Calculated properties

| crystal | symmetry | system | functional | lower vibrational energy ħω of F perpendicular to the migration path (host atoms fixed) [meV] | ħω of F (stiffer of two modes perpendicular to the path, fixed host) [meV] |
|---|---|---|---|---|---|
| osmium | P63/mmc, hexagonal | F_i migration, at the highest saddle for diffusion in three dimensions, F next to 4 Os | r2SCAN | 76 | 84 |